Calculations on a (11-20) slab of Au3Sb2 in P-3m1 (9.9 Å thick layer) with DFT (PBEsol) (remark: doubtful) yield a D(E) averaged from about 0.2 eV below to about 0.2 eV above E_F of 0.440 states/eV per atom.
With r2SCAN meta-GGA, we obtain for a (010)-cut slab of Hf4O (approximately 14 Å thick) a D(E) averaged from about 0.2 eV below to about 0.2 eV above E_F of 0.795 states/eV per atom.
With vdW-DF3-opt1, we obtain for Al2LaY in P4/mmm a D(E) averaged from about 0.2 eV below to about 0.2 eV above E_F of 0.448 states/eV per atom and an average Fermi velocity of 4.544 10⁵ m/s.
Calculations on a (101) slab of Ga4Nb2Ti in I4/mmm (12.6 Å thick layer) with r2SCAN meta-GGA yield a D(E) averaged from about 0.2 eV below to about 0.2 eV above E_F of 0.495 states/eV per atom.